First-principles data

ZnPbS2 (P3m1), neutral point defect V_Pb (3-fold site), supercell of 32 atoms; BEEF-vdW (remark: doubtful: the moment doesn't fit the electron count, so bands are partly filled on this k-mesh); total spin magnetic moment of the cell 1.882 Bohr magnetons; largest atomic spin magnetic moment 0.327 Bohr magnetons
InSc5N6 (Pmmm), neutral point defect N_i, supercell of 48 atoms; SCAN+rVV10; total spin magnetic moment of the cell 1 Bohr magnetons; largest atomic spin magnetic moment 0.262 Bohr magnetons
GeSe2 (C2/m), point defect P_Se, 1 of 24 replaced; DFT (LDA); total spin magnetic moment of the cell 1 Bohr magnetons; largest atomic spin magnetic moment 0.663 Bohr magnetons
FeZr5Sb3 (P6_3/mcm), point defect Bi_Sb, 1 of 12 replaced; hybrid DFT (HSE06) (remark: doubtful: the cell may not be fully relaxed); total spin magnetic moment of the cell 6.71 Bohr magnetons; largest atomic spin magnetic moment 2.468 Bohr magnetons
CaSrRb2As2 (P-4m2), neutral point defect V_Sr, supercell of 24 atoms; r²SCAN+rVV10; total spin magnetic moment of the cell 2 Bohr magnetons; largest atomic spin magnetic moment 0.317 Bohr magnetons
TaGdNaKO5 (P4/nmm), point defect Cl_O (6-fold site), 1 of 20 replaced; vdW-DF2; total spin magnetic moment of the cell 29 Bohr magnetons; largest atomic spin magnetic moment 6.758 Bohr magnetons
CoRu5NbTa (P4/mmm), point defect Fe_Co, 1 of 4 replaced; DFT-PBEsol (remark: doubtful); total spin magnetic moment of the cell 1.096 Bohr magnetons
WZnMg2O6 (R3), point defect Au_Mg (site 2 of 2), 1 of 8 replaced; DFT (r2SCAN); total spin magnetic moment of the cell 1 Bohr magnetons; largest atomic spin magnetic moment 0.505 Bohr magnetons